isolated Co atom adsorbed on 1L-WSe2 at +3% biaxial strain by r2SCAN+rVV10 (remark: this method missed its lab check on metal adatoms; one such structure, met by chance) → adsorption energy from the free atom, once it has entered or rearranged the surface -2.365 eV
single W atom adsorbed on the Cu(110) surface at a biaxial tensile strain of 3% by r2SCAN+rVV10 (remark: this method missed its lab check on metal adatoms; functionals disagree on its spin; one such structure, met by chance) → adsorption energy from the free atom, once it has entered or rearranged the surface -5.067 eV
lone Ni ad-atom on Al(110) by r2SCAN+rVV10 (remark: this method missed its lab check on metal adatoms; one such structure, met by chance) → adsorption energy from the free atom, once it has entered or rearranged the surface -5.507 eV